First-principles data

Compound	Space group	Method	Remark	Mixing enthalpy with respect to Imma MgPtTiO<sub>4</sub> and Imma MgPtMnO<sub>4</sub> [meV atom⁻¹]
monoclinic Mg<sub>2</sub>Pt<sub>2</sub>TiMnO<sub>8</sub>	C2/m, #12	DFT (PBEsol)	doubtful: the cell and its end members may not have kept one structure	-27.66